First-principles data

At the r2SCAN level, Ga5N2As2Sb in R3m shows an E<sub>form</sub> of -0.1 eV atom⁻¹.

According to HSE06, ordered BaSrTiSe<sub>2.5</sub>S<sub>1.5</sub> in P1 has an E<sub>form</sub> of -1.9 eV atom⁻¹.

At the r2SCAN level, ordered Rb<sub>0.25</sub>Li<sub>1.75</sub>O in P-43m shows an E<sub>form</sub> of -1.6 eV atom⁻¹.

At the MS-PBEl level, ordered Ba<sub>0.5</sub>Sr<sub>0.5</sub>SO<sub>4</sub> in R-3 shows an E<sub>form</sub> of -2.2 eV atom⁻¹.

At the LDA level, ordered Ga<sub>0.5</sub>Al<sub>1.5</sub>NSb in P3m1 (remark: doubtful: it includes the strain energy of another functional's geometry) shows an E<sub>form</sub> of -0.3 eV atom⁻¹.

According to vdW-DF-cx, W<sub>2</sub>RhAl in I4/mmm has an E<sub>form</sub> of -0.2 eV atom⁻¹.

At the LDA level, TaRu<sub>2</sub>In in Fm-3m shows an E<sub>form</sub> of -0.3 eV atom⁻¹.

According to r2SCAN, Sr<sub>3</sub>Sc<sub>2</sub>O<sub>5</sub>Se in P4/mmm has an E<sub>form</sub> of -3.3 eV atom⁻¹.

According to r2SCAN, ordered AgGa<sub>0.5</sub>Al<sub>0.5</sub>Se<sub>2</sub> in I-4 has an E<sub>form</sub> of -0.6 eV atom⁻¹.

According to SOGGA, YNb<sub>3</sub>Al<sub>8</sub> in R3m has an E<sub>form</sub> of -0.3 eV atom⁻¹.

According to HSE06, Ga<sub>6</sub>P<sub>2</sub>AsSb<sub>3</sub> in P3m1 (remark: doubtful: it includes the strain energy of another functional's geometry) has an E<sub>form</sub> of -0.3 eV atom⁻¹.

At the r2SCAN level, SrSnSe<sub>2</sub> in R-3m shows an E<sub>form</sub> of -1.3 eV atom⁻¹.